{"formula": "Cu4Pt3", "sg": "R3", "case": "Zn atom occupying a Pt lattice site, 16.7% Zn", "xc": "rev-vdW-DF2", "D(E) averaged from about 0.4 eV below to about 0.4 eV above EF [states/eV per atom]": 0.465}
{"formula": "Al2BInN4", "sg": "P-42m", "case": "neutral N vacancy, 32-atom cell, from the pure elements", "xc": "r2SCAN", "defect formation enthalpy ΔHf [eV]": 2.74}
{"formula": "Ge2MgPdSr", "sg": "I-4m2", "case": "In atom occupying a Pd lattice site, 1 in 5", "xc": "MS-B86bl", "remark": "doubtful: it includes the strain energy of another functional's geometry", "ΔE_sub [eV]": 0.65}
{"formula": "zincblende CSi", "case": "Br atom occupying a C lattice site, 12.5% Br", "xc": "TPSS", "calculated widest band gap in the vicinity of the Fermi level [eV]": 1.157, "calculated electronic gap between occupied and empty levels [eV]": 0.000, "experiment": "undoped CSi (β (cubic, 3C), F-43m): band gap = 2.3 eV"}